Computed values

Crystal, Space group, System, Functional, Computed band-gap energy [eV]
Hg₂SSe, "P3m1, no. 156", -, WC, 0.0
PAsO₄, "Pnma, no. 62", "two-dimensional crystal, 2-layer-thick film", r²SCAN+D3(BJ), 4.7
CdZnBi₄S₈, "I4̄, no. 82", -, PBE+D3(BJ), 1.2
SnGeSi₆O₁₆, "C2/m, no. 12", -, HSE, 5.5